DFT results

| compound | space group | system | functional | calculated VBM–CBM gap [eV] |
|---|---|---|---|---|
| Cu₂SiS₃ | - | (010)-cut slab, ~11 Å thick, indexed on the ordered crystal's axes | HSEsol | 1.20 |
| Rh₂Cs₂SeS₃ | Cm | - | DFT-HSE06 | 2.04 |